{"formula": "gas-phase dissociation SnCpMe3 → SnCpMe2 + CH3", "xc": "ωB97M-V//ωB97X-D3(BJ)", "remark": "not checked against measurements", "ΔE_diss(0 K) [eV]": 2.93}